{"formula": "Ir₄Au₅", "sg": "I4/mmm", "case": "on the lattice of Ir4Pd5", "xc": "r2SCAN meta-GGA", "mean nearest-neighbour (NN) spacing [Å]": 2.661, "mean Au-site bond distance (CN = 10) [Å]": 2.726}
{"formula": "In5CuSe6S2", "sg": "R3m", "case": "on the lattice of Sc5CuSe6S2", "xc": "r2SCAN meta-GGA", "mean nearest-neighbour (NN) spacing [Å]": 2.496, "mean first-shell distance ⟨R⟩ for the In site [Å]": 2.673}
{"formula": "Cs3AuGe4", "sg": "Pmmn", "case": "-1.5% uniaxial strain along [010], other dimensions held", "xc": "r2SCAN meta-GGA", "mean nearest-neighbour (NN) spacing [Å]": 2.958, "d_min(Ge–first shell) [Å]": 2.543, "maximum first-shell bond length around germanium [Å]": 2.741}
{"formula": "PbSiP₂", "sg": "P3m1", "case": "on the lattice of PbSiAs2", "xc": "DFT (PBEsol)", "mean nearest-neighbour (NN) spacing [Å]": 2.438, "mean first-shell distance ⟨R⟩ for the P site [Å]": 2.468}
{"formula": "HgIn₄P₄Se", "sg": "R3m", "case": "on the lattice of HgIn4P4S", "xc": "r2SCAN meta-GGA", "mean nearest-neighbour (NN) spacing [Å]": 2.527, "mean Se-site bond distance (CN = 4) [Å]": 2.666}
{"formula": "AgCu₂GaTe₄", "sg": "I4̄2m", "case": "+2% biaxial strain in the (001) plane, other dimensions held", "xc": "r2SCAN meta-GGA", "mean nearest-neighbour (NN) spacing [Å]": 2.621, "d_min(Te–first shell) [Å]": 2.589, "maximum first-shell bond length around tellurium [Å]": 2.770}
{"formula": "BaSrInSbO₆", "sg": "F4̄3m", "case": "on the lattice of BaSrNiSbO6", "xc": "r2SCAN meta-GGA", "mean nearest-neighbour (NN) spacing [Å]": 2.109, "mean In-site bond distance (CN = 6) [Å]": 2.046}
{"formula": "ZrTe₅", "sg": "Cmcm", "case": "+0.75% shear strain between [001] and [010]", "xc": "r2SCAN+D3(BJ)", "mean nearest-neighbour (NN) spacing [Å]": 2.885, "d_min(Zr–first shell) [Å]": 2.962, "maximum first-shell bond length around zirconium [Å]": 2.998}
{"formula": "AuCuIn₂Pb₄", "sg": "P3m1", "case": "on the lattice of AuCuIn2Sn4", "xc": "r2SCAN meta-GGA", "mean nearest-neighbour (NN) spacing [Å]": 2.830, "mean first-shell distance ⟨R⟩ for the Pb site [Å]": 2.925}
{"formula": "Sr₆AgIn", "sg": "I4/mmm", "case": "+1.5% uniaxial strain along [110], other dimensions held", "xc": "r2SCAN meta-GGA", "mean nearest-neighbour (NN) spacing [Å]": 3.629, "d_min(Ag–first shell) [Å]": 3.470, "maximum first-shell bond length around silver [Å]": 3.470}
{"formula": "CoPtCu5", "sg": "R3m", "case": "+2.4% biaxial strain in the (0001) plane, other dimensions held", "xc": "r2SCAN meta-GGA", "mean nearest-neighbour (NN) spacing [Å]": 2.562, "d_min(Co–first shell) [Å]": 2.567, "maximum first-shell bond length around cobalt [Å]": 2.653}
{"formula": "V₂RuIrRh₈", "sg": "C2/m", "case": "+3.6% shear strain between [100] and [010]", "xc": "r2SCAN meta-GGA", "mean nearest-neighbour (NN) spacing [Å]": 2.628, "d_min(V–first shell) [Å]": 2.631, "maximum first-shell bond length around vanadium [Å]": 2.727}
{"formula": "Mg₂TiSiN₄", "sg": "Pmn2₁", "case": "+1.5% biaxial strain in the (001) plane, other dimensions held", "xc": "HSE06 hybrid DFT", "mean nearest-neighbour (NN) spacing [Å]": 1.854, "d_min(Mg–first shell) [Å]": 2.058, "maximum first-shell bond length around magnesium [Å]": 2.148}
{"formula": "Cs₃RbBr₄", "sg": "Im3̄m", "case": "on the lattice of Cs3RbCl4", "xc": "DFT (PBEsol)", "mean nearest-neighbour (NN) spacing [Å]": 3.494, "mean Br-site bond distance (CN = 8) [Å]": 3.494}
{"formula": "scheelite-type BaWO₄", "case": "+6.75% shear strain between [001] and [110]", "xc": "HSE06 hybrid DFT", "mean nearest-neighbour (NN) spacing [Å]": 1.932, "d_min(W–first shell) [Å]": 1.780, "maximum first-shell bond length around tungsten [Å]": 1.785}
{"formula": "TiVPtS₆", "sg": "Cm", "case": "on the lattice of TiVPtSe6", "xc": "r2SCAN+D3(BJ)", "mean nearest-neighbour (NN) spacing [Å]": 2.387, "mean S-site bond distance (CN = 3) [Å]": 2.429}